{"compound": "NaLaCu10", "space_group": "#191", "method": "PET-OMat-S (machine-learned potential)", "elastic constant C44 [GPa]": 40.37}
{"compound": "body-centered cubic Sr", "method": "WC", "elastic constant C44 [GPa]": 16.93, "Poisson's ratio (Hill average)": 0.253, "expt.": "Sr (fcc, Fm-3m): Poisson's ratio = 0.28 (polycrystal, derived from measured elastic moduli)"}
{"compound": "Cs2AuInCl6", "space_group": "P4/mmm", "method": "PET-OMAD-S (machine-learned potential)", "elastic constant C44 [GPa]": 8.80}
{"compound": "Li2SbNbS6", "space_group": "#148", "method": "SevenNet-l3i5 (machine-learned potential)", "elastic constant C44 [GPa]": 21.07}